## PdNiGe2 (space group Pmn21)
r2SCAN+rVV10 results
calculated band gap: 0.00 eV

## WN2 (space group P63/mmc), (11-20) surface, 8.7 Å film
DFT-PBEsol results
work function: 3.97 eV

## Nb3V2CN4 (space group Amm2), B_N defect (site 2 of 4), 25% B
DFT-r2SCAN results
density of states within about 0.4 eV of the Fermi level: 0.512 states/eV per atom

## BiSeCl(0 0 1) surface (space group Pnma), 15.6 Å film
DFT (LDA) results
electron affinity: 4.76 eV

## B2 MgSc(1 1 0) surface, 15.1 Å film
DFT-PBEsol results
surface energy: 1.16 J/m2

## B1 AlN(1 1 0) surface, 10.0 Å film
DFT-r2SCAN results
electron affinity: 3.19 eV
observed: AlN (wurtzite, P63mc): electron affinity = 1.9 eV (298 K)

## Sn3SiO8 (space group Immm)
DFT (LDA) results
volume: 10.8 Å³/atom

## Ba2SrZr2SnO9 (space group Cmmm)
DFT-r2SCAN results
mean distance from Sr to its 12 nearest neighbours: 2.915 Å